DFT results

* (114) GaSbSr4 surface (Pnma, orthorhombic): r²SCAN+rVV10 (remark: perhaps lowered by a distortion) surface energy σ 0.66 J/m2
* (100) La5Sn4 surface (Pnma, orthorhombic): r²SCAN surface energy σ 0.88 J/m2
* (010) ErSi surface (Pnma, orthorhombic): r²SCAN surface energy σ 1.29 J/m2
* (221) B4Sc surface (P4/mbm, tetragonal): LDA surface energy σ 1.89 J/m2